First-principles data

When Hf12N13 (P31m, No. 157) is calculated with r2SCAN, the shear modulus is 173 GPa and the Young's modulus is 422 GPa.

When La2O2Te (I4/mmm) is calculated with r2SCAN+rVV10, the shear modulus is 38 GPa and the Young's modulus is 98 GPa.

We ran PBEsol on RbKHf6Ti9C12O6 (P312, No. 149) and found that its shear modulus is 99 GPa and its Young's modulus is 246 GPa.

When CsLiZn12Al2 (Cm, No. 8) is calculated with r2SCAN+rVV10, the shear modulus is 22 GPa and the Young's modulus is 60 GPa.